{"compound": "bare Ir(111)", "system": "Ta atom (bonded to 5 F, and to Ir of the surface) of intact adsorbed TaF5, coverage 0.98 per nm²", "method": "r2SCAN+rVV10", "smallest bonded Ta–F distance [angstrom]": 1.86, "distance from Ta to its farthest bonded F neighbor [angstrom]": 2.01, "interatomic distance of the Ta-Ir bond (adsorbate to substrate) [angstrom]": 2.72, "z coordinate relative to the highest non-hydrogen atom of the slab without adsorbate [angstrom]": 2.7}